First-principles data

CdBeSe2 (010) (space group Pmc2_1), 13.9 Å slab by r²SCAN+D3(BJ) -> VBM depth below vacuum 5.7 eV
ZrTaO4 (space group P21/c), (001) surface, 10.5 Å film by DFT (PBEsol) -> VBM depth below vacuum 3.9 eV